Computed values

- CaCdUF₈ (calcium cadmium uranium fluoride) [I4̄m2]: r2SCAN+U net spin moment 0.2 μ_B/atom
- Cs₂Ce₂US₆ (cesium cerium uranium sulfide) [C2/m]: r2SCAN+rVV10 net spin moment 0.4 μ_B/atom
- Tl₃Ce₃GeSe₈ [R3̄m]: r2SCAN+rVV10 net spin moment 0.0 μ_B/atom
- BaMn₂Ti₂O₇ (barium manganese titanium oxide) [Imm2]: r2SCAN+U net spin moment 0.0 μ_B/atom
- Ca-Ni-Ir compound Ca₂Ni₃Ir [R3̄m]: r²SCAN net spin moment 0.0 μ_B/atom
- K₂NpZr₂S₆ (potassium neptunium zirconium sulfide) [C2/m]: r2SCAN+rVV10 net spin moment 0.0 μ_B/atom
- tetragonal Na₂CoP₂O₇: r2SCAN+U net spin moment 0.0 μ_B/atom
- Fr3YF7 [Cm]: r²SCAN net spin moment 0.1 μ_B/atom
- Y-V-Pd compound Y₃VPd₁₂ [P4/mmm]: r²SCAN net spin moment 0.0 μ_B/atom
- Fr₂RbAmF₆ (francium rubidium americium fluoride) [R3̄m]: r²SCAN net spin moment 0.6 μ_B/atom
- LiAg₄F₇ (lithium silver fluoride) [P1]: r²SCAN net spin moment 0.0 μ_B/atom
- NaMn₃(CO₃)₄ [R32]: r2SCAN+U net spin moment 0.7 μ_B/atom
- Li₂CuPuCl₈ (lithium copper plutonium chloride) [P1̄]: r2SCAN+rVV10 net spin moment 0.0 μ_B/atom
- Rb₂Cu₂PuTe₄ (rubidium copper plutonium telluride) [C2/m]: r2SCAN+rVV10 net spin moment 0.5 μ_B/atom
- MoI₃ (molybdenum iodide) [P6₃/mcm]: r2SCAN+U+rVV10 net spin moment 0.0 μ_B/atom
- AgCdBr₄ (silver cadmium bromide) [P2/m]: r2SCAN+rVV10 net spin moment 0.0 μ_B/atom